Computed values

## the reaction CCHCH(O)CHC* → CCHCHO* + CHC* on Ir(111)
r2SCAN+rVV10//rev-vdW-DF2 results
remark: not checked against measurements
reaction energy E_rxn, non-interacting separate adsorbates: 0.01 eV

## amorphous SiO2 surface with an OH density of 4.1 nm⁻², HfI4 adsorbed on a full inhibitor layer of butylphosphonic acid (bound by BuPO3H2 + OH* → PC4H10O3* + H2O; 3.4 per nm²), 1.45 nm² supercell, gas pressure 10 Pa
transition-state theory on rev-vdW-DF2//r2SCAN+rVV10 results
remark: not checked against measurements; one patch of a glass that a learned potential made; the slab has a lower form; with estimated vibrations
log10 of the equilibrium site occupancy (fraction of sites) by the intact molecule at 250 °C, neglecting reactions: -2.3

## N2 interstitial in amorphous InGaZnO4 with a low mass density of 4.75 g cm⁻³, adjacent to a void, where the charge 0 state is an N2 molecule with no metal bound to either N, Fermi energy at the conduction band edge, relative to gaseous N2
HSE06 (relaxed in HSE06) results
remark: a learned potential made the glass; not checked against measurements; without dispersion; one site in one model
E^f (q = 0): -0.12 eV

## bare ruthenium(0001), reaction Hf(NMe2)4 → Hf(NMe2)3* + NMe2* (Hf(NMe2)4 = tetrakis(dimethylamido)hafnium) at a full inhibitor layer of pivalic acid (bound by tBuCOOH → C5H9O2* + ½ H2; 3.8 per nm²), 1.57 nm² supercell, gas pressure 10 Pa
transition-state theory on optB88-vdW//r2SCAN+rVV10 results
remark: not checked against measurements; from a constrained structure, not a true saddle; with estimated vibrations
log10 of the rate constant from the adsorbed state in s⁻¹ at 250 °C: -41.1

## one extra Cu atom in phosphosilicate glass whose P:Si atomic ratio is 1:8, q = -1, midgap Fermi level, mean over the most stable site in each supercell
r2SCAN+rVV10 on r2SCAN geometries results
remark: not checked against measurements; the glass is a bond-switching model
solution energy relative to bulk Cu: 2.78 eV
solution energy relative to an isolated Cu atom: -1.35 eV

## gaseous IO, name: iodine monoxide
CCSD(T)//ωB97X-D3(BJ) results
adiabatic IP: 9.68 eV

## amorphous Al2O3 with 7.2 OH per nm², reaction MoCl5 → MoCl5* (between the inhibitors) at a full inhibitor layer of bis(dimethylamino)dimethylsilane (bound by SiMe2(NMe2)2 + H* → SiC4H12N* + C2H7N; 1.8 per nm²), 1.11 nm² cell
rev-vdW-DF2//r2SCAN+rVV10 results
remark: not checked against measurements; one patch of a glass that a learned potential made; the slab has a lower form; the top may be a constrained point on the way into the layer
transition-state energy relative to the separated reactants: -0.35 eV
surface reaction barrier starting from the adsorbed state: 0.27 eV

## the intermediate in the aqueous cleavage of the Ge-H bond of Ge(GeH3)2F-H (a cluster model of germanium) by HF, 3 further explicit waters, etchant at 1 mol/L, associative path; at this point: adduct
ωB97M-V/SMD//B3LYP-D4 results
Ge–H(leaving group) Wiberg bond index: 0.94
IAO-derived charge of the germanium center: 0.63 e
IAO charge on the leaving H: -0.09 e

## SiO2 on the polar faces of 4H-SiC, added N atom (bonded to 3 Si at 1.78 to 1.79 Å; 4.0 Å into the 4H-SiC from the interface at the Si face (0001) of 4H-SiC) at a C vacancy with 3 N in place of 3 Si beside it (charge +2; spin moment 1 μB; 3.7 Å into the 4H-SiC from the interface at the Si face (0001) of 4H-SiC) in a stack
r2SCAN ΔSCF on HSE06 geometries results
remark: atoms' shifts narrowly missed their lab check; one small model of the interface; the mean of any spin-split line; includes a wider rearrangement of the stack; atoms move off their sites
XPS binding energy of N 1s with respect to the valence band edge of 4H-SiC, calibrated to a single experimental line: 396.84 eV

## H2O* → OH* + H* on O-precovered, Si-terminated tetragonal MoSi2(112) (7.3 O/nm²), surface cell area 1.24 nm²
r2SCAN+rVV10//rev-vdW-DF2 results
remark: the same calculation in rev-vdW-DF2 missed its lab check on clean surfaces' barriers; the layer has a lower arrangement that the search missed; the barrier may be too high, as the path starts above the reactants' lowest state; the surface itself rearranges; counts from the reactant's rearranged layer; the top may be too high, as its layer is in a higher form than the reactant's; may include a further rebuilding of the surface
ETS(covered) − ETS(clean), both relative to the gas phase: 0.29 eV

## Cu [Fm-3m], As substituting for Cu at the (111) coherent twin boundary
PBEsol on r2SCAN geometries results
remark: not checked against measurements
ΔE_seg (site adjacent to the fault plane, nearest position, negative = segregation favored): -0.076 eV

## Ag2ScAl [Fm-3m], r2SCAN structure
r2SCAN + Boltzmann transport with a constant mean free path results
remark: this method missed its lab check
ordinary Hall effect (OHE) coefficient at 295 K (weak field, negative for electrons): 2.81 ×10⁻¹⁰ m³/C